Calculated properties

[ωB97M-V//ωB97X-D3(BJ)] the gas-phase dissociation dmbd⁺ → CH3C(CH2)C(CH)CH3 + H⁺, parent molecule: 2,3-dimethyl-1,3-butadiene (remark: not checked against measurements): ΔE of dissociation at 0 K = 9.84 eV
[r²SCAN+rVV10] short-circuited Ag(111)/Pca2_1-Hf0.5Zr0.5O2(001)/Ag(111) heterostructure, idealized single-domain stack with sharp interfaces, ordered alloy film of 8 cation planes, its in-plane lattice imposed on cubic close-packed Ag, polarization taken as the change from cubic fluorite (remark: this method missed its lab check; includes any change in the interface's bonding): electron barrier change ΔΦn upon polarization switching (away from the electrode minus toward it) = -0.23 eV, thick-film-scaled ΔΦB for electrons (P away from electrode − P toward electrode) = -0.21 eV, effective screening length λ_eff = -0.017 Å
[PBEsol ΔSCF on r²SCAN+rVV10 geometries] adsorbate-free Rh(111), surface Rh atom (bonded to 9 Rh, and to S of the adsorbate; 0.1 Å above the adsorbate-free surface's top heavy atom) beside reacted thiophene (rearranged), surface concentration Γ = 1.01 nm⁻² (remark: its lab check passed, but had no case like this; other products may be lower): Rh 3d5/2 core-electron binding energy (CEBE) from EF on a scale anchored to one measured line = 307.10 eV, Rh 3d5/2 BE shift from the substrate signal = -0.12 eV
[HSE06 hybrid DFT] monoclinic As2Se3 [P2_1/c, no. 14], interstitial Si atom, chemical potentials referenced to the elemental phases (remark: a lower state may be missing; not checked against measurements): defect formation energy at mid-gap = 0.86 eV, equilibrium charge state for a mid-gap Fermi level = 0.00 e, defect formation energy ΔHD,q (q = +2, EF = EV) = -0.82 eV, defect formation energy ΔHD,q (q = 0, EF = EV) = 0.86 eV
[rev-vdW-DF2] PtSe2 monolayer on a polar CuInP2Se6 monolayer, √3×√3 on 1×1 cells, rotated by 30°, the polar layer strained to fit, as the polar layer's dipole switches from away from PtSe2 to toward it (remark: not checked against measurements): ΔE/A = -0.56 meV/Å², Δ[φ(vacuum above) − φ(vacuum below)] = 0.548 V, change in ΔEV (EV of PtSe2 minus EV of the polar layer) = -0.289 eV, average ESP shift at PtSe2 sites relative to polar-layer sites = 0.234 V
[r²SCAN with semicore states] InGaZnO4 quenched into the amorphous state at 270 K ps⁻¹, Zn atom (bonded to 4 O at 1.95 to 2.07 Å), defect-free quenched configuration #5 (remark: such values missed their lab check; a learned potential made the glass): ⁶⁷Zn quadrupole coupling constant (C_Q) = 21.0 MHz
[HSE06 hybrid DFT] beta-Si3N4, interstitial C atom, +1 charge state, S = 1/2, symmetry close to C1: net unpaired spin on all carbon atoms combined = 0.67 electrons, net unpaired spin on all nitrogen atoms combined = 0.21 electrons, net unpaired spin on all silicon atoms combined = 0.12 electrons
[r2SCAN meta-GGA] amorphous phase of In-Ga-Zn-O with 2:1:2 cation stoichiometry, In atom (bonded to 5 O; 3.86 Å from the defect) at an O vacancy (charge +2; the missing O was bonded to 2 In, 1 Ga and 1 Zn; nearest metals Ga at 2.1 Å, Zn at 2.4 Å, In at 2.4 Å, In at 2.6 Å and Ga at 3.2 Å) (remark: not checked against measurements; a learned potential made the glass; without the cell's charged background, about 0.2 eV higher per unit of positive charge; with the core hole its sign may differ): initial-state In 1s binding energy relative to the average for indium in the defect-free film = 0.60 eV, In 1s binding energy shift without final-state effects, relative to the same atom in the absence of the defect = 0.12 eV
[r2SCAN meta-GGA] 4H-SiC [P6_3mc, no. 186], complex formed by P on the Si site and the C self-interstitial, 4H polytype, charge -1, on the Si site with 4 C at 1.89 to 1.90 Å, atom: C with 1 C at 1.46 Å, 1 P at 1.62 Å and 2 Si at 1.93 to 2.08 Å, part of the defect: ground-state partial charge on carbon from Bader analysis = -1.82 e
[r2SCAN meta-GGA] amorphous In-Ga-Zn oxide (In:Ga:Zn = 1:3:2), O atom (neighbours Ga at 1.80 Å (which has 4 O), Zn at 1.94 Å (5 O), Zn at 1.95 Å (4 O); 2.33 Å from the defect) at interstitial H (charge 0; as H on metal; nearest metals Zn at 1.9 Å, Zn at 2.5 Å, Ga at 2.5 Å, Zn at 2.7 Å and Ga at 3.0 Å) (remark: a learned potential made the glass; the structure isn't a minimum in HSE06; this form is never the stable one in HSE06): l = 0 component of the spin population in the atom's PAW augmentation sphere = 0.003 electrons, p contribution to the atom's net spin in its projector augmented-wave (PAW) sphere = 0.098 electrons
[CCSD(T)//ωB97X-D3(BJ)] the gas-phase dissociative ionization e⁻ + ReI4 → ReI3⁺ + I + 2 e⁻ (remark: not checked against measurements): thermochemical threshold at 0 K = 9.68 eV
[r²SCAN+rVV10] ZrO2 (Pca2₁) doped with Ti at 6.25% of the cation sublattice, coherently strained (001) film, 0% biaxial, disorder represented by one Zr30Ti2O64 quasirandom cell, single ferroelectric domain, 1-axis long, 3-axis parallel to the fluorite-referenced polarization (remark: not checked against measurements): piezoelectric tensor element e33 = -2.17 C/m2, piezoelectric tensor element e31 = -2.88 C/m2, piezoelectric tensor element e32 = -2.58 C/m2, piezoelectric tensor element e15 = -0.48 C/m2, piezoelectric tensor element e24 = 0.65 C/m2
[PBE0-D3(BJ)//ωB97X-D3(BJ)] the gas-phase dissociative ionization e⁻ + InClBr → InBr + Cl⁺ + 2 e⁻ (remark: not checked against measurements): thermochemical threshold at 0 K = 14.96 eV
[HSE06 hybrid DFT] Hf_ad on free-standing ML 2H-MoTe2 (remark: the same atoms are lower as another defect; such values missed their lab check): (+/0) CTL above the VBM = 0.89 eV, (+/0) CTL below the CBM = 0.68 eV, vacuum-referenced (+1/0) charge transition level = -4.33 eV
[r²SCAN with spin–orbit coupling] orthorhombic Pt5Al3 [Pbam, no. 55], r2SCAN-relaxed structure, c < a < b: Sharvin conductance per unit area through the (001) plane = 0.331 ×10¹⁵ S/m², Sharvin conductance per unit area through the (100) plane = 0.301 ×10¹⁵ S/m², Sharvin conductance per unit area through the (010) plane = 0.409 ×10¹⁵ S/m², Sharvin conductance per unit area through the (110) plane = 0.336 ×10¹⁵ S/m², Sharvin conductance per unit area through the (101) plane = 0.322 ×10¹⁵ S/m², Sharvin conductance per unit area through the (011) plane = 0.355 ×10¹⁵ S/m²
[r2SCAN meta-GGA] a Si dangling bond (backed by three N) near the interface of Si3N4 on the polar faces of GaN, 5.1 Å into the amorphous Si3N4 from interface 2, the N face, (000-1), of GaN against Si3N4, total charge 0, reaction: Si-H + H′2 → Si-H′ + HH′ (remark: one path at one site in one model; a route with other bond changes is lower; only H's modes are counted; not checked against measurements): zero-point energy correction to the forward activation energy, with hydrogen = -0.095 eV, zero-point correction to the forward migration or reaction barrier for ²H = -0.067 eV, zero-point correction to the reverse barrier with hydrogen = -0.095 eV, zero-point correction to the reverse barrier with deuterium = -0.067 eV, ΔZPE of reaction for H = -0.001 eV, zero-point energy correction to the reaction energy, with deuterium = 0.000 eV
[transition-state theory on rev-vdW-DF2//r²SCAN+rVV10] a-HfO2 slab with 6.7 surface OH per nm², reaction [C11H19O2]* + HfCl4 → Cl* + [C11H19O2]HfCl3* at a full inhibitor layer of 2,2,6,6-tetramethyl-3,5-heptanedione (enol) (bound by Hthd + OH* → C11H19O2* + H2O; 1.7 per nm²), cell footprint 1.19 nm², gas pressure set to 10 Pa (remark: not checked against measurements; an unconfirmed saddle; in the adsorbed product the ligand only bridges to the surface; one patch of a glass that a learned potential made; with estimated vibrations): log10 of the back-reaction rate constant in s⁻¹ at 250 °C = 4.6
[RPBE//rev-vdW-DF2] conversion of adsorbed Ti(NH3)F3 to adsorbed Ti(NH2)(HF)F2 on the N/Ti-terminated TiN(100) surface (remark: no saddle, and the path may rise further): top of the proposed energy profile, referenced to the adsorbed reactant = 1.49 eV
[optB88-vdW//rev-vdW-DF2] loss of one H atom from adsorbed NH2 to the Ru(0001) surface, leaving NH* and H* (remark: the same calculation in rev-vdW-DF2 missed its lab check): ETS − EIS, with the adsorbed reactant as initial state = 0.75 eV
[r²SCAN+rVV10] amorphous Si30B8O72 (borosilicate glass, 4 B : 15 Si), reaction B-O + HF → B-F + H-O of one molecule with one B-O bond, at one 1.38 Å bond picked for a low product, with the attacked B bonded to 3 O, and the leaving O to 2 B at an angle of 130° to the bond, before the molecule comes (remark: the glass is a bond-switching model): net Bader charge of the boron atom under attack = 2.43 e, Bader charge q(O) of the leaving atom = -1.63 e
[r2SCAN meta-GGA] monoclinic ZrO2 [P2_1/c, no. 14], complex formed by the O self-interstitial and the O self-interstitial, charge +2, C1 symmetry, local vibrational mode: the 2nd highest of 2 (remark: its lab check passed, but had no case like this; may lie within the host's longitudinal optical band): harmonic isotopic frequency shift on replacing ¹⁶O with ¹⁸O at both O sites of the defect = -22.7 cm-1, isotopic shift in harmonic frequency on substituting ¹⁸O for ¹⁶O at a site 1.45 Å from the defect's O = -15.4 cm-1
[r²SCAN+rVV10] clean copper (111) surface, reaction Ru(tmm)(CO)3 → Ru(CO)3* + tmm* (Ru(tmm)(CO)3 = tricarbonyl(trimethylenemethane)ruthenium) at a full inhibitor layer of CF3COOH (bound by CF3COOH → C2O2F3* + ½ H2; 6.1 per nm²), in-plane cell area 1.48 nm² (remark: not checked against measurements; a surface atom is drawn up, over an unknown barrier; from a constrained structure, not a true saddle): apparent barrier (transition state vs. separated reactants) = 3.46 eV, reaction barrier from the adsorbed state = 3.80 eV, transition-state energy difference between the inhibited and uninhibited surfaces (inhibited − uninhibited, each at its best site) = 4.00 eV
[rev-vdW-DF2 on r²SCAN+rVV10 geometries] one Au atom on suspended single-layer 1H-WSe2 with two adjacent Se2 double vacancies, each an empty column (remark: the same calculation in r2SCAN+rVV10 missed its lab check): adsorption energy at the most stable site, relative to the isolated atom (positive = bound) = 2.99 eV, ETS (through-sheet penetration, free atom = 0) = -1.70 eV, relative energy of the deepest site (zero: adatom on pristine sheet) = -2.13 eV, transition-state energy of through-layer migration, adatom on the pristine layer as reference = -0.84 eV
[r²SCAN-D4//ωB97X-D3(BJ)] ionizing collision of an electron with a free CHCl2I molecule producing CHClI + Cl⁺ + 2e: thermochemical threshold at 0 K = 15.99 eV
[r2SCAN meta-GGA] cubic Mo [Im-3m, no. 229], freestanding NW (wire axis ∥ [111], D = 2.11 nm), 61 atoms in one repeat length: Fermi-level DOS per atom = 0.699 states/(eV atom)
[rev-vdW-DF2] solid Ru(C10H18N2P)2(nbd) (C10H18N2P has SMILES CC(C)(C)c1n[n-]c(C(C)(C)C)p1), molecular crystal, SG P-1, 2 f.u./primitive cell, disordered structure treated as ordered: average ruthenium–nitrogen bond length = 2.103 Å, average ruthenium–carbon bond length = 2.139 Å, smallest intermolecular H–H separation = 2.07 Å, minimum intermolecular P–H distance = 2.80 Å, minimum intermolecular C–H distance = 2.83 Å
[r2SCAN meta-GGA] cubic BAs [F-43m, no. 216], Zr on the B site (remark: this charge state isn't settled): Zr–As nearest-neighbour bond length for charge 0 = 2.41 Å, off-center displacement of Zr (charge state 0) = 1.27 Å
[r2SCAN meta-GGA] zinc-blende InP [F-43m], Ga on In's site next to a vacancy of In, in the lowest form on its migration path (remark: this method missed its lab check): algebraically smallest eigenvalue of Pij, the elastic dipole tensor, in the -3 charge state with EF at the valence-band edge (positive if the crystal expands) = -13.9 eV, middle eigenvalue of the elastic dipole tensor, charge state -3, EF at the valence band maximum (positive for lattice expansion) = -13.5 eV, elastic dipole tensor, max. principal value (q = -3, EF at VBM, > 0 for expansion) = -12.4 eV
[HSE06 on r²SCAN+rVV10 geometries] a 3-layer stack of BN in Ab Bc Cb stacking, sites lettered from the bottom, anions in capitals (remark: not checked against measurements): fraction of the CBM probability density in layer 2 from the bottom = 50 %, fraction of the CBM probability density in layer 3 from the bottom = 33 %
[harmonic transition-state theory on r²SCAN+rVV10//rev-vdW-DF2] the reaction NHN* → N2* + H* on Ir(211) (remark: the same calculation in rev-vdW-DF2 missed its lab check on barriers): log10 kf(200 °C) in s⁻¹ = 6.8, log10 kf(300 °C) in s⁻¹ = 8.0, log10 kf(400 °C) in s⁻¹ = 8.8, log10 of the reverse rate coefficient in s⁻¹ per surface site at 300 °C, for unit coverages of the reacting species = -3.7
[harmonic transition-state theory on rev-vdW-DF2] the reaction MoNF4* + H* → MoNF3* + HF* on Mo/N-terminated β-Mo2N(001) (remark: this method missed its lab check on barriers): base-10 logarithm of the per-site forward rate constant in s⁻¹ at 200 °C and unit coverages = -2.7, base-10 logarithm of the per-site forward rate constant in s⁻¹ at 300 °C and unit coverages = 0.2, base-10 logarithm of the per-site forward rate constant in s⁻¹ at 400 °C and unit coverages = 2.2, log10 of the reverse rate coefficient in s⁻¹ per surface site at 300 °C, for unit coverages of the reacting species = 7.9
[ωB97X-D3(BJ)] gaseous CrOCl⁺, triplet, cation of: chlorooxochromium (remark: a ground state's spin is unsure): zero-point energy correction = 0.117 eV